Simulation summary

* tetragonal RaTe3 (space group P-42_1m), temperature: 600, bands: hse06, carriers: holes, doping: 19: strained cells' stresses (r2SCAN+rVV10) longitudinal elastic constant supplied to AMSET 52 GPa
* orthorhombic AlZnON (space group Pmm2): r2SCAN meta-GGA magnetization M 0.00 Bohr magnetons per atom
* tetragonal Ba2YCu3O6 (space group P4/mmm): r2SCAN+U formation energy -2.19 eV atom⁻¹
* brownmillerite GaScSr2O5: r2SCAN meta-GGA calculated density 4.82 g cm⁻³, formation energy ΔEcp relative to the most competing phases -29 meV/atom, cohesive energy 5.82 eV atom⁻¹
* tetragonal AlFe4Si3 (space group P4/mmm), spin-orbit: if heavy: r2SCAN meta-GGA r2SCAN resistivity of a square wire of width 8 nm at 300 K, including any spin-orbit correction 16.6 μΩ·cm
* Mg3N2 (space group R-3c): r2SCAN meta-GGA calculated density 2.80 g cm⁻³, formation energy ΔEcp relative to the most competing phases 56 meV/atom, cohesive energy 3.81 eV atom⁻¹; vs experimental value: Mg3N2 (Ia-3): cohesive energy = 442.96 kcal/mol, or 3.8417 eV per atom (enthalpy of atomisation at 298.15 K); Mg3N2 (cubic, Ia-3): density = 2.71 g/cm³ (298 K)
* monoclinic MoPd2O4 (space group P2/c): r2SCAN meta-GGA calculated density 7.09 g cm⁻³, formation energy ΔEcp relative to the most competing phases 45 meV/atom, cohesive energy 4.90 eV atom⁻¹, electronic density of states at the Fermi level N(EF) 0.16 per eV per atom
* V2FeB2 (space group P4/mbm): r2SCAN meta-GGA maximum local magnetic moment 2.12 Bohr magnetons, saturation magnetization 0.00 T, Fermi-level spin polarization magnitude 0.00 %, energy advantage of parallel spin alignment over the best alternative arrangement -44 meV per magnetic atom
* tetragonal Al3Ga3OsRu2 (space group P4/nmm): r2SCAN meta-GGA calculated density 9.08 g cm⁻³, formation energy ΔEcp relative to the most competing phases 57 meV/atom, cohesive energy 4.95 eV atom⁻¹, electronic density of states at the Fermi level N(EF) 0.03 per eV per atom
* orthorhombic GeOsS (space group Pmn2_1): r2SCAN+rVV10 calculated Eg^dir 0.96 eV
* rhombohedral Ta2B2As (space group R-3m): vdW-DF3-opt2 volume per atom 12.4 Å³ per atom
* trigonal VBO4 (space group P3_121), element: V: harmonic phonons in HSE06 (as a correction to r2SCAN's) wavenumber of the lowest-lying q = 0 optical phonon at the HSE06 level (negative for an unstable mode) 47 cm-1, highest Γ-point phonon frequency without LO-TO splitting (HSE06) 1165 cm-1, lowest phonon frequency at cell-doubling wavevectors (HSE06, negative if imaginary) 41 cm-1, minimum phonon frequency ω_min from the HSE06 hybrid functional (negative if imaginary, otherwise 0) 0 cm-1, highest HSE06 phonon frequency 1174 cm-1, HSE06 mean phonon frequency ⟨ω⟩ 541 cm-1